DFT results

Formula  Symmetry  Case  Theory  Fermi contact hyperfine coupling a_iso of ¹⁷O [MHz]  Anisotropic part b of the ¹⁷O hyperfine interaction (A∥ = a_iso + 2b) [MHz]  ¹⁷O quadrupole coupling constant [MHz]  net unpaired spin inside the atomic Voronoi polyhedron [electrons]
alpha-quartz SiO2  P3221  Mg on Si's site next to N on O's site, charge 0, spin 1/2, about C1 symmetry, nucleus: O with 1 Si at 1.56 Å and 1 Mg at 1.85 Å, 2.85 Å from the atom with the most spin  DD-PBE0 on HSE06 geometries  -3.49  -2.40  -2.50  0.012